First-principles data

- BiTaSe4 (Cm, monoclinic): PBE mean bond length between the Ta site and its 6 nearest neighbours 2.624 Å
- HfTa3O8 (C2/m, monoclinic): r2SCAN mean bond length between the Ta site and its 6 nearest neighbours 2.047 Å